Calculated properties

r2SCAN+rVV10 gives BaCN2 [Pnma] a density of 3.83 g/cm³, an energy above competing phases of 25 meV/atom and a cohesive energy of 5.84 eV/atom. Experimentally, BaCN2 (orthorhombic, Pn21a or Pnma) has a density of 3.11 g/cm³ (single crystal, X-ray density, X-ray diffraction).
r2SCAN gives RhSc3O6 [R-3] a density of 4.77 g/cm³, an energy above competing phases of 5 meV/atom and a cohesive energy of 6.57 eV/atom.